Calculated properties

180° DW on (10-10) in wurtzite-type SiC, the zigzag inversion boundary IDB*; r²SCAN+rVV10; l_av(Si), domain interior: 1.885 Å; mean bond distance around Si atoms at the domain wall: 1.876 Å; average Si bond length at the saddle point of domain-wall motion: 1.866 Å